Crystal & System & Method & Remark & Result \\
\hline
WF6/fluorinated rutile-GeO2(110) (F_t 5.6 nm⁻², F_br 5.6 nm⁻²) & non-dissociative adsorption, θ = 0.93 nm⁻² & ωB97M-V//r²SCAN+rVV10 & not checked against measurements; depends on the slab's thickness & adsorption energy (negative if bound) -0.34 eV \\
SiCl2/SiCl-covered δ-Ni2Si(100) (b < a < c, Ni-terminated, 5.7 SiCl/nm²) & slab cell with a surface area of 1.05 nm² & rev-vdW-DF2 & this method missed its lab check on clean surfaces; the layer rearranges into a higher form than its reference, and a lower one may exist & adsorption energy (negative if bound) -2.23 eV; change in adsorption energy from the clean surface (positive if weaker) 0.47 eV \\
N2O on CO/Rh(111) at a precoverage of 9.9 CO/nm² & slab cell with a surface area of 1.01 nm² & RPBE//rev-vdW-DF2 & the same calculation in rev-vdW-DF2 missed its lab check on clean surfaces & adsorption energy (negative if bound) 0.41 eV; change in adsorption energy from the clean surface (positive if weaker) 0.18 eV \\
AlH3(N(CH3)3) adsorbed on Al-terminated θ-CuAl2(001) precovered with 2.2 hfac per nm² & 1.83 nm² cell, hfac: hexafluoroacetylacetonate & r²SCAN+rVV10//rev-vdW-DF2 & the same calculation in rev-vdW-DF2 missed its lab check on clean surfaces; the surface itself rearranges; the layer rearranges into a lower form than its reference; the layer has a lower arrangement that the search missed; the search may have missed a lower arrangement of the layer & adsorption energy (negative if bound) -2.47 eV \\
octafluorocyclobutane adsorbed on bare wurtzite ZnO(10-10) & coverage 0.75 per nm², intact & rev-vdW-DF2//r²SCAN+rVV10 & not checked against measurements & adsorption energy (negative if bound) -0.38 eV \\
TaI5 on TaSi2(10-12) with Si termination and an H precoverage of 13.8 per nm² & slab cell with a surface area of 1.53 nm² & rev-vdW-DF2 & this method missed its lab check on clean surfaces & adsorption energy (negative if bound) -1.29 eV \\
H2 adsorbed on Al-terminated γ-TiAl(110) precovered with 10.2 CH3 per nm² & 1.37 nm² cell & r²SCAN+rVV10//rev-vdW-DF2 & the same calculation in rev-vdW-DF2 missed its lab check on clean surfaces; the surface itself rearranges; the layer rearranges into a lower form than its reference; the layer has a lower arrangement that the search missed; may include a further rebuilding of the surface; the slab's lower magnetic state isn't used & adsorption energy (negative if bound) -0.09 eV; change in adsorption energy from the clean surface (positive if weaker) -0.05 eV \\
CH3 adsorbed on Al-terminated RuAl(100) precovered with 6.5 CH3 per nm² & slab cell with a surface area of 1.07 nm² & RPBE//rev-vdW-DF2 & the same calculation in rev-vdW-DF2 missed its lab check on clean surfaces; the layer rearranges into a higher form than its reference, and a lower one may exist & adsorption energy (negative if bound) -1.17 eV; change in adsorption energy from the clean surface (positive if weaker) 0.86 eV \\